PtCu2 (P-3m1, no. 164) by r2SCAN (remark: doubtful) => mean Fermi velocity 8.828 10⁵ m/s
RbLi4La (P6/mmm, no. 191), -2% [0001] uniaxial strain by PBEsol (remark: doubtful) => lowest optical phonon at the zone centre (negative if imaginary) 41.84 cm⁻¹